r2SCAN run on antiperovskite Ni3ZnC finished: net spin moment = 0.00 Bohr magnetons per atom